DFT results

amorphous In-Zn oxide (In:Zn = 5:1), In atom (bonded to 5 O; to 6 O without the defect; 2.73 Å from the defect) at interstitial H (charge +1; as a hydroxyl; nearest metals In at 2.6 Å, In at 2.7 Å, In at 2.8 Å, In at 2.9 Å and In at 3.0 Å)
functional: LAK on r²SCAN geometries
remark: such values missed their lab check, which had only other elements; a learned potential made the glass
¹¹⁵In quadrupolar coupling constant C_Q: -165 MHz

amorphous InGaO_x (In/Ga = 3/1), In atom (bonded to 6 O; 2.74 Å from the defect) at interstitial H (charge +1; as a hydroxyl; nearest metals Ga at 2.2 Å, In at 2.6 Å, In at 2.6 Å, In at 2.7 Å and In at 2.7 Å)
functional: r2SCAN
remark: such values missed their lab check, which had only other elements; a learned potential made the glass
¹¹⁵In quadrupolar coupling constant C_Q: 274 MHz
ηQ: 0.78

amorphous 10:1:1 indium-gallium-zinc oxide, In atom (bonded to 6 O; 3.56 Å from the defect) at interstitial H (charge +1; as a hydroxyl; nearest metals Zn at 2.5 Å, In at 2.7 Å, In at 2.8 Å, In at 2.8 Å and In at 3.4 Å)
functional: r2SCAN
remark: such values missed their lab check, which had only other elements; a learned potential made the glass
¹¹⁵In quadrupolar coupling constant C_Q: 241 MHz
ηQ: 0.48

amorphous InZnO_x (In/Zn = 2/1), In atom (with a share of the trapped electrons; neighbours O at 2.09, 2.14, 2.17 and 2.31 Å; nearest metal In at 2.83 Å; 2.7 Å from the defect) at interstitial H (charge -1; as a hydroxyl; nearest metals Zn at 2.4 Å, In at 2.6 Å, In at 2.7 Å, Zn at 2.8 Å and In at 2.9 Å)
functional: r2SCAN
remark: such values missed their lab check, which had only other elements; a learned potential made the glass; it may ionize in a larger cell; metals trap two of the electrons, and in HSE06 such forms are almost never as stable as charge +1; includes a lasting rearrangement of the glass
¹¹⁵In quadrupolar coupling constant C_Q: -118 MHz
ηQ: 0.87